First-principles data

1. Hg2Mn2SeTe3 in #156, keeping the Hg2Zn2SeTe3 lattice: DFT (r2SCAN) density of states within about 0.2 eV of the Fermi level 0.037 states/eV per atom, spin polarisation near the Fermi level 54.69 %, largest spin moment on one atom 4.416 μB
2. FePdS2 in #187, pressure: 16 GPa: DFT-LDA density of states within about 0.2 eV of the Fermi level 0.821 states/eV per atom, mean Fermi velocity 2.840 10⁵ m/s
3. MnFe6Co in P4/mmm, +1.5% uniaxial strain along [001]: DFT (PBEsol) density of states within about 0.2 eV of the Fermi level 1.010 states/eV per atom, spin polarisation near the Fermi level 32.64 %, largest spin moment on one atom 2.273 μB, energy relative to the unstrained cell 1.175 meV/atom, uniaxial stress, positive in tension 2.422 GPa
4. LaCuPb in P63mc, -0.75% biaxial strain in the (10-10) plane: DFT (PBEsol) density of states within about 0.2 eV of the Fermi level 0.188 states/eV per atom, energy relative to the unstrained cell 0.994 meV/atom, mean in-plane stress, positive in tension -0.885 GPa